rutile GeO2 (P42/mnm) with Nb on 6.25% of the Ge sites (2.2×10²¹ cm⁻³), periodic array of neutral dopants, at the undoped r2SCAN lattice, no spin-orbit coupling by TASK on r2SCAN geometries (remark: not checked against measurements) => share of the conduction band edge on Nb 0.6 %, spin splitting of the conduction band edge (minority minus majority) 0.024 eV